## Gd-doped monoclinic Hf₀.₅Zr₀.₅O₂ (P21/c) with Gd on 6.25% of cation sites and charge-compensating vacancies on 1.56% of O sites, polar-phase (001) in-plane lattice, ε∥ = +1%, this phase in its lowest-energy epitaxial orientation, single quasirandom Hf₁₅Zr₁₅Gd₂O₆₃ supercell
r²SCAN+rVV10 results
effective coordination number of Gd: 6.8
mean bond length of Gd: 2.301 Å
effective coordination number of Hf: 6.6
mean bond length of Hf: 2.130 Å
effective coordination number of Zr: 6.6
mean bond length of Zr: 2.145 Å

## (Gd,Sc):ZrO₂, tetragonal P42/nmc, 3.12% Gd plus 3.12% Sc cation-site substitution with compensating vacancies on 1.56% of O sites, zero pressure, one Zr₃₀GdScO₆₃ SQS
r²SCAN+rVV10 results
effective coordination number of Gd: 7.8
mean bond length of Gd: 2.346 Å
effective coordination number of Zr: 6.7
mean bond length of Zr: 2.157 Å
effective coordination number of Sc: 6.0
mean bond length of Sc: 2.140 Å

## polar orthorhombic Hf₀.₅Zr₀.₅O₂ (space group 29) with cation-site Gd at 12.5% and compensating O vacancies on 3.12% of the O sublattice, (111) film, equibiaxial strain 0%, one SQS realization, cell contents Hf₁₄Zr₁₄Gd₄O₆₂
r²SCAN+rVV10 results
effective coordination number of Gd: 6.8
mean bond length of Gd: 2.321 Å
effective coordination number of Hf: 6.5
mean bond length of Hf: 2.123 Å
effective coordination number of Zr: 6.6
mean bond length of Zr: 2.145 Å

## P21/c ZrO₂ with 3.12% of the cations replaced by Gd and 3.12% by Ta, zero pressure, one Zr₃₀GdTaO₆₄ SQS
r²SCAN+rVV10 results
effective coordination number of Gd: 6.8
mean bond length of Gd: 2.281 Å
effective coordination number of Zr: 6.7
mean bond length of Zr: 2.143 Å
effective coordination number of Ta: 6.6
mean bond length of Ta: 2.046 Å